Computed values

Crystal, Symmetry, System, Theory, Conduction band minimum below the vacuum level [eV]
orthorhombic BiVO3, Pnma, "(100) slab, 11.2 Å film", r2SCAN+rVV10, 3.7
trigonal Mn2PbCl6, P-31m, "(11-20) slab, 9.7 Å film", r2SCAN, 3.7